First-principles data

LaCoSb2 (lanthanum cobalt antimonide) in P4/nmm, (100) facet, 6.5 Å film | HISS | work function 4.1 eV
2H-tungsten ditelluride, substitutional Ce on the W site, 1 in 8 | r2SCAN+rVV10 | lattice constant a 3.604 Å | lattice constant c 14.20 Å | mean distance from the doped site to its 6 nearest neighbours 2.945 Å | change in volume per atom 3.582 %
NaIBr3 in P-1 | N12-SX | calculated smallest direct gap 2.672 eV
Ga5AlP4As2 in Cm, (010) facet, 11.7 Å film | DFT (LDA) | electron affinity 4.4 eV
La3RhAl3Sn2 in P31m, In substituting for Sn, 1 in 6 | DFT (PBEsol) | density of states within about 0.4 eV of the Fermi level 0.515 states/eV per atom
V2Mn3CoSi2 in R3m | DFT (LDA) | density of states within about 0.4 eV of the Fermi level 0.573 states/eV per atom
Ba2SrCl6 (barium strontium chloride) in Immm, (100) facet, 10.1 Å film | MS-PBEl | electron affinity 0.9 eV
Mg3Ir2CuIn3 in P-62m, Li substituting for Mg, 1 in 9 | hybrid DFT (HSE06) | substitution energy 0.2 eV
Zr2Ta4Mo2Si3Ge in C2 | DFT (PBEsol) | volume 16 Å³ per atom
Ga-Al-Bi compound GaAlBi2 in R3m, neutral interstitial H atom, 28-atom cell | HSE12s | density of states within about 0.4 eV of the Fermi level 0.107 states/eV per atom
Mo2Pd10Cu3Ag in Amm2 | MACE-MPA-0 (machine-learned potential) | volume 15 Å³ per atom
W2C in P-31m, Sc substituting for W, 1 in 18 | hybrid DFT (HSE06) | substitution energy -1.7 eV
Nb5WC3N3 in P3m1, neutral missing C atom (site 1 of 3), 48-atom cell, from the pure elements | DFT (r2SCAN) | formation energy 1.3 eV
V3Ni2 in I4/mmm, (001) surface, 9.5 Å film | DFT (PBEsol) | density of states within about 0.2 eV of the Fermi level 1.306 states/eV per atom
Y4As3Sb in Cmmm, substitutional Te on the As site (site 1 of 2), 1 in 12 | DFT (LDA) | density of states within about 0.4 eV of the Fermi level 0.148 states/eV per atom
SnGe7Si4 in Pm, neutral H interstitial, 24-atom cell, from the pure elements | r2SCAN-L (remark: doubtful: it includes the strain energy of another functional's geometry) | formation energy 1.5 eV